Simulation summary

| formula | system | functional | remark | quadrupole coupling C_Q of ⁶⁷Zn [MHz] | field-gradient asymmetry η |
|---|---|---|---|---|---|
| amorphous InGaZnO4 of low density (5.53 g/cm³) | Zn atom (bonded to 3 O; to 4 O without the defect; 2.13 Å from the defect) at an O vacancy (charge +2; the missing O was bonded to 2 Ga and 3 Zn; nearest metals Zn at 2.1 Å, Ga at 2.2 Å, Zn at 2.4 Å, Zn at 2.4 Å and Ga at 2.8 Å) | r2SCAN | such values missed their lab check; a learned potential made the glass; includes a lasting rearrangement of the glass | 48.3 | 0.51 |